DFT results

- the gas-phase dissociative electron attachment e⁻ + Se(OH) → Se⁻ + OH: CCSD(T)//ωB97X-D3(BJ) (remark: not checked against measurements) thermochemical threshold at 0 K 0.82 eV